compound; symmetry; functional; remark; change in total magnetic moment of the cell on removing one Li atom [μB]
Li3Nd2(BO3)3; P2_1/c; r²SCAN; 4f moments left out; 0.00